r2SCAN+rVV10 gives CF2 on F-terminated monoclinic HfO2(-111), 18.3 F per nm² (undissociated, 0.76 molecules/nm²) (remark: the surface is metastable, as it has a lower form) a net Bader charge on the adsorbate of 0.08 e and a vacuum level shift on adsorption of -0.35 eV.

rev-vdW-DF2 predicts that Ta(NH)Cl3 adsorbed on the N-terminated (10-11) surface of ε-TaN (remark: some starts fell apart, so it may be short-lived) has a net Bader charge on the adsorbate of -0.89 e, a work function change on adsorption (one adsorbate per 1.12 nm²) of 0.89 eV and a highest harmonic wavenumber of the adsorbate of 3327 cm-1.

rev-vdW-DF2 predicts that MoO2(CH3)I adsorbed on the Mo(110) surface has a net Bader charge on the adsorbate of -2.24 e, a work function change on adsorption (one adsorbate per 1.12 nm²) of -0.62 eV and a highest harmonic wavenumber of the adsorbate of 2969 cm-1.

rev-vdW-DF2 gives a SiBr2CH3 surface species on C54-TiSi2(131) with Si and Ti in the outermost layer (axis lengths a < b < c) (remark: some starts fell apart, so it may be short-lived) a net Bader charge on the adsorbate of -0.73 e, a work function change on adsorption (one adsorbate per 1.11 nm²) of 0.04 eV and a highest harmonic wavenumber of the adsorbate of 3042 cm-1.

rev-vdW-DF2 gives atomic H coadsorbed with 4.0 preadsorbed I atoms per nm² on Rh(111) (slab cell with a surface area of 1.01 nm²) a net Bader charge on the adsorbate of -0.13 e, a work function change on adsorption of 0.01 eV and a highest harmonic wavenumber of the adsorbate of 1157 cm-1.

rev-vdW-DF2 predicts that adsorbed CH3CH2CH2 on N/Ti-terminated TiN(100) has a net Bader charge on the adsorbate of -0.53 e, a work function change on adsorption (one adsorbate per 1.07 nm²) of 0.30 eV and a highest harmonic wavenumber of the adsorbate of 2997 cm-1.

r2SCAN+rVV10 gives adsorbed SnF4 on bare Cu(111) (undissociated, 1.14 molecules/nm²) (remark: partly dissociated, with a bond stretched by over 18%) a net Bader charge on the adsorbate of -1.50 e and a work function change on adsorption of -0.23 eV.

rev-vdW-DF2 predicts that acac adsorbed on Al/Ni-terminated NiAl(110) precovered with 6.4 O per nm² (0.94 nm² cell, acac: acetylacetonate) (remark: the search may have missed a lower arrangement of the layer) has a net Bader charge on the adsorbate of -1.07 e, a work function change on adsorption of -1.63 eV and a highest harmonic wavenumber of the adsorbate of 3116 cm-1.

rev-vdW-DF2 predicts that SiH2I* on Ni–Si-terminated NiSi(111) with 1.9 preadsorbed Cp groups per nm² (slab cell with a surface area of 1.54 nm²) has a net Bader charge on the adsorbate of -0.25 e, a work function change on adsorption of 0.33 eV and a highest harmonic wavenumber of the adsorbate of 2129 cm-1.

rev-vdW-DF2 predicts that RuH(PF3)2 adsorbed on the Ru(0001) surface (remark: a bond is so stretched that an adsorbate may be little more than its pieces; a ligand is bound by another atom than usual; some starts fell apart, so it may be short-lived) has a net Bader charge on the adsorbate of -0.34 e, a work function change on adsorption (one adsorbate per 1.02 nm²) of 0.12 eV and a highest harmonic wavenumber of the adsorbate of 1084 cm-1.

r2SCAN+rVV10 gives HfF4 on amorphous SiO2 with 4.1 Si-CH3 groups/nm² (undissociated, 0.69 molecules/nm²) (remark: one small patch, and a learned potential made the glass) a net Bader charge on the adsorbate of -0.11 e and a vacuum level shift on adsorption of 0.83 eV.

r2SCAN+rVV10 predicts that RuO4 adsorbed on bare α-MoO3(010) (coverage 0.77 per nm², intact) has a net Bader charge on the adsorbate of 0.00 e and a vacuum level shift on adsorption of -0.07 eV.